DFT results

- Cs3Na2TlV2O8 in Pm, (110) surface: r²SCAN surface energy 0.3 J/m²
- Zr6Re2Os in Cmcm, No. 63, (021)-oriented surface: r²SCAN surface energy 1.9 J/m²
- K4Zn2Sn12Ge9 in P4_2/mmc, No. 131, (112)-oriented surface: r²SCAN (remark: may be polar) surface energy 0.6 J/m²
- Pt3SnS in Pm-3m, No. 221, (100)-oriented surface: r²SCAN surface energy 0.1 J/m²
- YNbB4 in P6/mmm, No. 191, (10-13)-oriented surface: r²SCAN surface energy 2.6 J/m²
- TiPdPb in P-4, No. 81, (121)-oriented surface: r²SCAN (remark: may be polar) surface energy 1.4 J/m²
- MgZr2N3 in I4/mmm, No. 139, (001)-oriented surface: r²SCAN surface energy 1.1 J/m²
- La13Bi11O24Se12 in Amm2, No. 38, (311)-oriented surface: r²SCAN surface energy 0.8 J/m²
- Ta2VRe2 in I4/mmm, No. 139, (105)-oriented surface: r²SCAN surface energy 3.2 J/m²
- Sn23O44 in P2/m, No. 10, (301)-oriented surface: r²SCAN surface energy 1.2 J/m²
- Mg3HgCd2Sb12 in C2, (201) surface: r2SCAN+rVV10 surface energy 0.5 J/m²
- Si2ON2 in Aea2, (100) surface: r²SCAN surface energy 2.4 J/m²